Computed values

formula	space group	case	method	average electron effective mass [m0]
diboron trioxide	R3̄c	biaxially strained by +3% in the (0001) plane	r2SCAN+rVV10	0.62